formula; space group; theory; exfoliation energy [meV/Å^2]
YGaCl; P-3m1; r2SCAN+rVV10; 13.2
YSiI; P-3m1; r2SCAN+rVV10; 14.8